{"formula": "CsCuSe", "sg": "P6₃/mmc", "xc": "HSE12", "strong-absorption onset (α = 10 μm⁻¹) [eV]": 2.826, "optical reflectivity at a wavelength of 589 nm [%]": 18.77, "index of refraction at 589 nm": 2.502, "extinction coefficient k at 589 nm": 0.236, "index of refraction at 193 nm": 2.058, "extinction coefficient k at 193 nm": 1.171}
{"formula": "Na₃LaAs₂", "sg": "P3̄m1", "xc": "evGW0@r2SCAN", "remark": "doubtful: the result may have an error that comes from the set-up or the analysis", "strong-absorption onset (α = 10 μm⁻¹) [eV]": 2.627, "optical reflectivity at a wavelength of 589 nm [%]": 28.78, "index of refraction at 589 nm": 3.315, "extinction coefficient k at 589 nm": 0.000, "index of refraction at 193 nm": 1.276, "extinction coefficient k at 193 nm": 2.372}
{"formula": "chalcopyrite MgSiAs₂", "case": "ε_biax = -3% in the (100) plane", "xc": "HSE06 hybrid DFT", "strong-absorption onset (α = 10 μm⁻¹) [eV]": 3.010, "optical reflectivity at a wavelength of 589 nm [%]": 26.97, "index of refraction at 589 nm": 3.161, "extinction coefficient k at 589 nm": 0.001, "index of refraction at 193 nm": 1.944, "extinction coefficient k at 193 nm": 2.573}
{"formula": "CS2", "sg": "Cmce", "case": "at 1 GPa", "xc": "rev-vdW-DF2", "strong-absorption onset (α = 10 μm⁻¹) [eV]": 2.785, "optical reflectivity at a wavelength of 589 nm [%]": 23.63, "index of refraction at 589 nm": 2.892, "extinction coefficient k at 589 nm": 0.000, "index of refraction at 193 nm": 1.674, "extinction coefficient k at 193 nm": 0.221}
{"formula": "gamma-TeO₂", "case": "uniaxially strained by -2% along [001]", "xc": "HSE06 hybrid DFT", "strong-absorption onset (α = 10 μm⁻¹) [eV]": 4.664, "optical reflectivity at a wavelength of 589 nm [%]": 11.86, "index of refraction at 589 nm": 2.051, "extinction coefficient k at 589 nm": 0.000, "index of refraction at 193 nm": 2.162, "extinction coefficient k at 193 nm": 0.964, "lab value": "unstrained TeO2 (P41212): refractive index 2.26 (at 633 nm)"}
{"formula": "BaBiSe₂F", "sg": "P4/nmm", "xc": "MS2", "strong-absorption onset (α = 10 μm⁻¹) [eV]": 0.978, "optical reflectivity at a wavelength of 589 nm [%]": 53.27, "index of refraction at 589 nm": 2.683, "extinction coefficient k at 589 nm": 3.066, "index of refraction at 193 nm": 1.601, "extinction coefficient k at 193 nm": 1.167}
{"formula": "Ba₅Sb₂OSe", "sg": "P4/mmm", "case": "at the lattice parameters of Ba₅Bi₂OSe", "xc": "TPSSh", "strong-absorption onset (α = 10 μm⁻¹) [eV]": 1.964, "optical reflectivity at a wavelength of 589 nm [%]": 28.75, "index of refraction at 589 nm": 3.173, "extinction coefficient k at 589 nm": 0.630, "index of refraction at 193 nm": 1.510, "extinction coefficient k at 193 nm": 1.710}
{"formula": "Ba₃As₂S₈", "sg": "P3̄m1", "case": "ε_biax = -1.5% in the (0001) plane", "xc": "DFT (PBEsol)", "strong-absorption onset (α = 10 μm⁻¹) [eV]": 2.826, "optical reflectivity at a wavelength of 589 nm [%]": 23.50, "index of refraction at 589 nm": 2.864, "extinction coefficient k at 589 nm": 0.210, "index of refraction at 193 nm": 2.144, "extinction coefficient k at 193 nm": 2.237}
{"formula": "Bi3GaS3Te3", "sg": "Pm", "case": "+2.4% biaxial strain in the (001) plane", "xc": "r2SCAN+rVV10", "strong-absorption onset (α = 10 μm⁻¹) [eV]": 1.758, "optical reflectivity at a wavelength of 589 nm [%]": 47.61, "index of refraction at 589 nm": 5.043, "extinction coefficient k at 589 nm": 1.409, "index of refraction at 193 nm": 0.995, "extinction coefficient k at 193 nm": 1.525}
{"formula": "CsICl6", "sg": "R-3", "xc": "TASK", "strong-absorption onset (α = 10 μm⁻¹) [eV]": 3.179, "optical reflectivity at a wavelength of 589 nm [%]": 13.17, "index of refraction at 589 nm": 2.139, "extinction coefficient k at 589 nm": 0.000, "index of refraction at 193 nm": 0.000, "extinction coefficient k at 193 nm": 1.120}
{"formula": "Li₄SnSiS₆", "sg": "P1", "case": "uniaxially strained by +3% along [100]", "xc": "r2SCAN meta-GGA", "strong-absorption onset (α = 10 μm⁻¹) [eV]": 3.110, "optical reflectivity at a wavelength of 589 nm [%]": 15.87, "index of refraction at 589 nm": 2.324, "extinction coefficient k at 589 nm": 0.000, "index of refraction at 193 nm": 2.395, "extinction coefficient k at 193 nm": 1.198}
{"formula": "Sc2VAsO8", "sg": "Amm2", "case": "+0.75% biaxial strain in the (001) plane", "xc": "evGW0@r2SCAN", "strong-absorption onset (α = 10 μm⁻¹) [eV]": 6.788, "optical reflectivity at a wavelength of 589 nm [%]": 8.742, "index of refraction at 589 nm": 1.840, "extinction coefficient k at 589 nm": 0.000, "index of refraction at 193 nm": 2.338, "extinction coefficient k at 193 nm": 0.020}